Computed values

Task: estimate the HSE06-D3(BJ)//r2SCAN+rVV10 result for the reaction OH* + EtSH → SEt* + H2O (surface group's replacement) on bixbyite Y₂O₃(111) ALD starting surface with 3.1 bridging hydroxyls (OH) per nm² (1.94 nm² supercell) (remark: not checked against measurements; the product isn't quite the equation's; the saddle may be that of another motion).
Answer: activation barrier (from the adsorbed state) 0.12 eV, transition-state energy (relative to the separated reactants) -0.86 eV, reverse barrier (from the adsorbed products) 0.22 eV and overall barrier (largest rise from any state to a later one, desorption included) 0.55 eV

Task: estimate the LAK result for Li₂Sb in P6̄2c (r2SCAN-optimized geometry).
Answer: ballistic conductance per area (across the (0001) plane) 0.236 ×10¹⁵ S/m², ballistic conductance per area (across the (10-10) plane) 0.0338 ×10¹⁵ S/m², ballistic conductance per area (across the (11-20) plane) 0.0347 ×10¹⁵ S/m² and ballistic conductance per area (across the (10-11) plane) 0.175 ×10¹⁵ S/m²